Simulation summary

| Formula | Space group | Case | Functional | Result |
|---|---|---|---|---|
| B20 RuSi | - | arsenic at the silicon position (As_{Si}), 1 in 16 | MACE-MPA-0 (machine-learned potential) | substitution energy 1.19 eV |
| AlGa4N3P2 | Cm | silicon at the nitrogen position (Si_{N}) (next to 3 Al and 1 Ga), 1 in 9 | PBEsol | density of states within about 0.4 eV of the Fermi level 0.104 states/eV per atom |
| IrWO4 | Cmmm | (0 1 0) surface plane, 9.9 Å film | MACE-MPA-0 (machine-learned potential) | surface energy 0.83 J/m2 |
| WMo | Cmmm | (010) surface, 4.4 Å film | EAM (force field) | surface energy 2.37 J/m2 |
| IrO2 | Pa-3 | (110) surface, 6.9 Å film | PBEsol | density of states within about 0.2 eV of the Fermi level 0.606 states/eV per atom |
| GaInO3 | Cm | - | PBEsol | formation energy -1.73 eV/atom |
| TiHfSi4 | P2_1/m | neutral hafnium-on-titanium antisite defect (Hf_{Ti}), 24-atom cell | PBEsol | mean outward shift of the defect site's first shell of neighbours 0.042 Å; largest shift of a host atom 0.063 Å |
| Ti2LaKO6 | Pmm2 | - | rev-vdW-DF2 | computed widest gap near the Fermi level 1.813 eV; computed gap between filled and empty levels 1.813 eV |